DFT results

Ti3Co2Cu2Sb4 in R3m, #160
functional: r²SCAN
shear modulus of elasticity: 51 GPa
tensile modulus: 132 GPa

CsRbCd3Te4 in Ima2, #46
functional: r²SCAN+rVV10
shear modulus of elasticity: 9 GPa
tensile modulus: 24 GPa

MnHg2In4Sn2 in C2/m, #12
functional: r²SCAN
shear modulus of elasticity: 8 GPa
tensile modulus: 22 GPa

Ag7TlSe in I4/mmm, #139
functional: r²SCAN+rVV10
shear modulus of elasticity: 19 GPa
tensile modulus: 51 GPa

Lu6C2O2N in C2/m, #12
functional: r²SCAN
shear modulus of elasticity: 101 GPa
tensile modulus: 242 GPa

BeGeN2 in P41212, #92
functional: r²SCAN
shear modulus of elasticity: 129 GPa
tensile modulus: 318 GPa

CaNdO2 in I41/amd, #141
functional: r²SCAN
shear modulus of elasticity: 81 GPa
tensile modulus: 202 GPa

CaTa6O12 in Imm2, #44
functional: r²SCAN
shear modulus of elasticity: 113 GPa
tensile modulus: 283 GPa

Ca6Ta7N14 in R-3
functional: PBEsol
shear modulus of elasticity: 142 GPa
tensile modulus: 344 GPa

CuAu-type MgIn
functional: PBEsol
shear modulus of elasticity: 17 GPa
tensile modulus: 44 GPa

Al5BO5 in R3
functional: r²SCAN
shear modulus of elasticity: 56 GPa
tensile modulus: 139 GPa

Ti3MnB8 in P6/mmm, #191
functional: r²SCAN
shear modulus of elasticity: 239.7 GPa
tensile modulus: 544 GPa